| Formula | Symmetry | Functional | Remark | Energy of mixing from IrCu and IrPd in the I41/amd structure [meV/atom] |
|---|---|---|---|---|
| Ir<sub>2</sub>CuPd | F222, orthorhombic | HSE06 | doubtful | -56.32 |